Simulation summary

r2SCAN meta-GGA predicts that Y3Al (Pm-3m) has an Im ε_inter at ħω = 3 eV of 8.6 and an Im ε_inter at ħω = 5 eV of 7.0.